compound, space group, system, functional, remark, result
"borophosphosilicate glass (Si28B6P4O75, B:P:Si = 3:2:14)", -, "reaction P=O + HF → P(F)-OH of one molecule with one P=O bond, for one 1.45 Å bond taken as typical, with the attacked P fourfold coordinated by O at 1.45, 1.54, 1.57 and 1.60 Å and the doubly bonded O 1-fold coordinated by P", r2SCAN+rVV10, this method missed its lab check on reaction energies; the glass is a bond-switching model, E(product) − E(empty glass) − E(free molecule) -0.22 eV
TiB2, P6/mmm, Cu on B's site, DFT (r2SCAN), -, "partial charge on copper from Bader analysis -0.85 e; Cu site moment, m(Cu) 0.0 μ_B; V_rel 9.2 Å^3; nearest Cu–B separation 1.89 Å; nearest Cu–Ti separation 2.44 Å"
Ge (Fd-3m) with Al on 0.781% of the Ge sites (3.4×10²⁰ cm⁻³), -, "periodic array of neutral dopants, at the undoped r2SCAN lattice, no spin-orbit coupling, conduction band edge taken at L", TASK on r2SCAN geometries, not checked against measurements, impurity scattering potential for holes (rms matrix element times cell volume) at q = 0.48 Å⁻¹ and 0.28 eV from the valence band edge 42 eV Å³
single Rh adatom at a close-packed step on vicinal Mo(110), -, -, DFT-PBEsol, the same calculation in r2SCAN+rVV10 missed its lab check on metal adatoms, "adsorption energy at the base of the step, with respect to an isolated atom (negative means binding) -7.133 eV"
formation of cyclo[CH2CH2CHCHCH2CHCHCH]* and O* from cyclo[CH(O)CH2CHCHCHCH2CH2CH]* on the Cu(111) facet, -, -, RPBE//rev-vdW-DF2, -, Ea from the adsorbed reactant 0.83 eV
ZrN (zirconium nitride), Fm-3m, "point defect Ru_Zr, chemical potentials bounded by the elemental phases or spontaneous vacancy formation, competing compounds not considered", PBEsol on r2SCAN geometries, not checked against measurements, "defect formation energy of dissolved Ru, Zr-rich chemical potentials, bulk Ru reference 4.81 eV; defect formation energy of dissolved Ru, N-rich chemical potentials, bulk Ru reference 1.83 eV"
a-In-Ga-O (cation ratio In:Ga = 3:1), -, "O atom (bonded to 4 In at 2.12 to 2.25 Å), quenched sample no. 3, free of defects", r2SCAN with semicore states, "such values missed their lab check; a learned potential made the glass; the sign means little, as η is near 1", ¹⁷O quadrupole coupling constant (C_Q) -1.45 MHz
CH3CO adsorbed on Rh(111) with a precoverage of 6.0 CH3C nm⁻², -, in-plane cell area 1.01 nm², RPBE//rev-vdW-DF2, the same calculation in rev-vdW-DF2 missed its lab check on clean surfaces, "E_form (ref. CH4(g), H2O(g), H2(g)) 2.99 eV; change in E_ads with respect to the pristine surface (positive = less strongly bound) 0.65 eV"
Pt, Fm-3m, "decohesion between adjacent (100) planes, interlayer spacing 1.97 Å at the cleavage plane", PBEsol on rescaled r2SCAN geometries, not checked against measurements, "relaxed W_sep (1×1 cell, total for the two surfaces) 4.52 J/m2; unrelaxed work of separation (both surfaces combined) 4.57 J/m2; critical stress σc for rigid cleavage, estimated at the r²SCAN peak-stress opening 33.4 GPa"
intermetallic Al3Ta (001) surface, I4/mmm, "outer planes as cut: AlTa/Al2/AlTa/Al2 at depths of 0.0/2.1/4.3/6.4 Å, axes: 3.8 × 3.8 × 8.6 Å", r2SCAN+rVV10//rev-vdW-DF2, not checked against measurements, surface energy per unit area (at mid-range chemical potentials) 2.84 J/m2
"In-Ga-Zn oxide (amorphous, 3:1:2 metal atomic ratio)", -, "O atom (bonded to 1 In, 1 Ga and 1 Zn at 1.89 to 2.07 Å), quenched sample no. 2, free of defects", DFT (r2SCAN), such values missed their lab check; a learned potential made the glass, ¹⁷O quadrupole coupling constant (C_Q) 4.42 MHz; asymmetry parameter η of the electric field gradient tensor 0.35
MgF2(110), -, "ligand transfer F* + SiCl2(CH3)2 → Cl* + SiFCl(CH3)2, which hands Cl to a top Mg atom (originally bonded to 5 F), 1.58 nm² cell", ωB97M-V//r2SCAN+rVV10, r2SCAN+rVV10 missed its lab check on barriers, ΔE‡ relative to the adsorbed state 0.89 eV; apparent activation barrier relative to the separated reactants -0.15 eV; reverse reaction barrier with the products still adsorbed 0.82 eV
"AlN in the flat-layer P6_3/mmc-type hexagonal structure (planarity imposed), 41.7% of cation sites occupied by Sc", -, "epitaxial constraint: wurtzite-phase (0001), biaxial strain +3%, single quasirandom configuration, Al28Sc20N48", DFT-PBEsol, not checked against measurements, unit-cell edge length a 3.418 Å; c-axis lattice parameter 4.343 Å
"In-Ga-Zn oxide (amorphous, 3:2:1 metal atomic ratio)", -, "In atom (bonded to 6 O at 2.05 to 2.27 Å), quenched sample no. 1, free of defects", LAK on r2SCAN geometries, "such values missed their lab check, which had only other elements; a learned potential made the glass", ¹¹⁵In C_Q 204 MHz
antipolar orthorhombic (Pbca) HfO2 with Ba on 3.12% of the cation sites and compensating vacancies on 1.56% of the O sites, -, "clamped to the polar phase's (111) plane at +3% biaxial strain, in its own lowest orientation, one quasi-random Hf31BaO63 cell", r2SCAN+rVV10, not checked against measurements, relative energy with respect to the ferroelectric Pca2_1 film -0.9 meV per formula unit
gaseous c-C4H3F5, -, "name: 1,1,2,2,3-pentafluorocyclobutane", B2GP-PLYP-D3(BJ)//ωB97X-D3(BJ), not checked against measurements; the ion is at best metastable, EA_ad (anion greatly elongated) -0.38 eV; VDE at the anion's greatly elongated equilibrium geometry 2.74 eV
alpha-Al2O3, R-3c, "O_i-Hf_Al, charge +1, C1 symmetry, local vibrational mode: the highest of 2, mainly a stretch of O-O", HSE06 at r2SCAN's lattice, "its lab check passed, but had no case like this", harmonic vibrational wavenumber 1180 cm-1
regular Hf–O bond near the interface between amorphous SiO2 and amorphous HfO2 on top of it, -, "2.1 Å into the amorphous HfO2 from interface 1, total charge 0, reaction: among the atoms of Hf-O + NH3, a step that breaks Hf-O, Hf-O, Hf-O, Hf-O, Hf-O, Hf-O, Hf-O and N-H and forms Hf-O, Hf-N, Hf-O and O-H", HISS, one path at one site in one model; an end point may not be fully relaxed; not checked against measurements, reaction energy (negative = exothermic) 2.58 eV
gas-phase reaction GaMeCl2 → GaMeCl + Cl, -, -, PBE0-D3(BJ), not checked against measurements, "bond strength as the dissociation enthalpy at T = 298 K 420.9 kJ mol⁻¹; ΔrS(298 K, 1 bar) 133 J/(mol K)"
a-Ga-Zn-O (cation ratio Ga:Zn = 2:1), -, "Ga atom (bonded to 4 O at 1.83 to 1.87 Å), quenched sample no. 1, free of defects", r2SCAN with semicore states, such values missed their lab check; a learned potential made the glass, ⁷¹Ga quadrupole coupling C_Q (eQV_zz/h) -16.9 MHz
"polar orthorhombic Pca21 phase of ZrO2 in which strontium replaces 6.25% of the cations, filling consecutive cation planes normal to c one at a time, and 3.12% of the oxygen atoms are removed for charge balance", -, unstrained Zr30Sr2O62 supercell, r2SCAN+rVV10, -, "mean static dielectric constant at fixed strain 27.5; static dielectric constant along the long a axis at fixed strain 23.0; low-frequency dielectric constant along [010], clamped cell 26.8; static k value along the polar c axis at fixed strain 32.6"
Ru, P63/mmc, "free-standing 1.76 nm thick (11-20) film, 13 atomic layers", PBEsol on rescaled r2SCAN geometries, not checked against measurements, E − E_bulk per atom at 0 K 0.368 eV/atom; effective surface energy γ_eff at 0 K (excess energy per nominal area) 3.87 J/m2
bare TiN(100) versus amorphous SiO2 with 4.1 OH per nm², -, "initial uptake of tricarbonyl(trimethylenemethane)ruthenium after the inhibitor pyrrole (100 Pa; a layer with a one-molecule gap in each cell wherever it stays), precursor at 10 Pa", transition-state theory on optB88-vdW//r2SCAN+rVV10 (no better than guessing on published processes), "r2SCAN+rVV10 missed its lab check on sticking probabilities; first steps on ideal surfaces, not a film's selectivity; one patch of a glass that a learned potential made; the limits are for a further step that takes 1 s or no time; the reference surface relaxed to a lower form; the slab has a lower form; this approach missed its lab check on selectivity; uptake on SiO2 is rough; uptake on TiN(100) is rough", lower-bound estimate of the decadic logarithm of the uptake-rate ratio of TiN(100) to SiO2 at 150 °C -5.8; lower-bound estimate of the decadic logarithm of the uptake-rate ratio of TiN(100) to SiO2 at 250 °C -4.7; lower-bound estimate of the decadic logarithm of the uptake-rate ratio of TiN(100) to SiO2 at 350 °C -3.7; upper limit of the common logarithm of the ratio of the uptake rate on the (100) surface of TiN to that on SiO2 at 150 °C 4.6; upper limit of the common logarithm of the ratio of the uptake rate on the (100) surface of TiN to that on SiO2 at 250 °C 2.4; upper limit of the common logarithm of the ratio of the uptake rate on the (100) surface of TiN to that on SiO2 at 350 °C 4.4
"BBB* dissociation to B2* + B* on Si-terminated RhSi(011), a MnP-type structure indexed with b < a < c", -, -, RPBE//rev-vdW-DF2, not checked against measurements, reaction energy with each species adsorbed separately 0.77 eV
C at the coincidence interface of Ru(0001) with N-terminated wurtzite AlN(000-1), -, "one solute atom per 0.76 nm², matched at 4:3 surface cells, rotated by 30°, AlN strained by 0.5% and 0.5%", RPBE, "the same calculation in r2SCAN missed its lab check; an idealized interface, with no sites tried inside the AlN; includes a transfer of charge that parted faces wouldn't have", "change in Griffith work of interfacial separation per solute atom (Rice-Wang, negative if embrittling), solute on the AlN fracture surface -2.28 eV"
an isolated pair of neutral K and Tl atoms, -, "lowest electronic state found, classical scattering by the repulsive part of the potential, by centre-of-mass energy", scalar-relativistic PBE0, not checked against measurements, σm at 100 eV 4.84 Å²; σm at 300 eV 2.91 Å²; σm at 1000 eV 1.57 Å²; σm at 3000 eV 0.813 Å²
diamond cubic Si, Fd-3m, "Ge on Si's site next to Zn on Si's site, charge 0, spin 1, about Cs symmetry, nucleus: Si with 4 Si at 2.36 to 2.37 Å, 7.73 Å from the atom with the most spin, mean of 2 alike", hybrid DFT (HSE06), the ground state is unsure; the isotropic part lacks core polarization, eigenvalue of A(²⁹Si) closest to zero -3.54 MHz; median-magnitude eigenvalue of A(²⁹Si) -3.69 MHz; ²⁹Si HF tensor principal value Aii (largest in magnitude) -10.8 MHz
"In-Ga-Zn oxide (amorphous, 3:1:1 metal atomic ratio)", -, "O atom (neighbours Zn at 1.98 Å (which has 5 O), Zn at 2.12 Å (4 O), In at 2.14 Å (6 O), In at 2.23 Å (5 O); 3.48 Å from the defect) at an O vacancy holding one H (charge +1; as H on metal; the missing O was bonded to 2 In and 1 Zn; nearest metals In at 1.8 Å, Zn at 1.9 Å, In at 2.1 Å, In at 3.3 Å and Zn at 3.4 Å)", HSE06 on r2SCAN geometries, such values missed their lab check; a learned potential made the glass; includes a lasting rearrangement of the glass, ¹⁷O quadrupole coupling constant (C_Q) 2.45 MHz; asymmetry parameter η of the electric field gradient tensor 0.73
amorphous SiO2 with 4.1 OH per nm², -, "C atom (in C12H14Hf; bonded to H, 2 C and Hf; one of 8 alike) of the adsorbed product of the step O-H* + O-Hf(MeCp)2(OMe)* → (O)2Hf(MeCp)2* + MeOH (earlier: Hf(MeCp)2Me(OMe) binds at O-H and loses Me as CH4), coverage 0.69 per nm²", r2SCAN ΔSCF on r2SCAN+rVV10 geometries, "not checked against measurements; one small patch, and a learned potential made the glass; the surface is metastable, as it has a lower form; the product may have lower forms", "core-level C 1s binding-energy shift (relative to C bonded to H, 2 C and Hf in gaseous Hf(MeCp)2Me(OMe), 1.42, 1.42 and 2.50 Å from its heavy neighbours) 0.41 eV; initial-state part of the C 1s shift (relative to C bonded to H, 2 C and Hf in gaseous Hf(MeCp)2Me(OMe), 1.42, 1.42 and 2.50 Å from its heavy neighbours) 0.94 eV; final-state (screening) part of the C 1s shift (relative to C bonded to H, 2 C and Hf in gaseous Hf(MeCp)2Me(OMe), 1.42, 1.42 and 2.50 Å from its heavy neighbours) -0.53 eV"
monoclinic HfO2, -, "point defect Mo_i, spin magnetic moments of 1 and 0 μB in charge states +1 and 0, respectively", HISS, the spin is unsure; the host also self-traps holes; such values missed their lab check, emission bandwidth at 0 K for hole capture by a center of charge 0 0.48 eV
additional aluminum atom in the amorphous Zr41Si11N48 matrix, -, "inserted into the largest voids, then relaxed, average over sites", DFT (r2SCAN), not checked against measurements; a learned potential made the glass; the glass settled further at some sites, solution energy relative to bulk Al -0.07 eV
a-InGaZnO4 (cooling rate 3 K/ps), -, "In atom (bonded to 6 O; to 5 O without the defect; 3.92 Å from the defect) at an O vacancy (charge +2; the missing O was bonded to 2 Ga and 1 Zn; nearest metals Ga at 1.9 Å, Zn at 1.9 Å, Ga at 2.0 Å, Zn at 3.2 Å and Zn at 3.3 Å)", HSE06 on r2SCAN geometries, "such values missed their lab check, which had only other elements; a learned potential made the glass", ¹¹⁵In C_Q 188 MHz